Simulation summary

According to PBEsol with spin–orbit coupling, La₅Sb₃Br (space group P6₃/mcm) has an intraband plasma frequency Ωp of 2.3 eV, a ⟨v_F²⟩^(1/2) of 0.33 ×10⁶ m/s, a N_↑(EF) + N_↓(EF) of 0.55 per eV per atom, a λep of 0.26, a transport electron-phonon coupling constant of 0.29 and a median phonon energy weighted by α_tr²F(ω)/ω of 12 meV.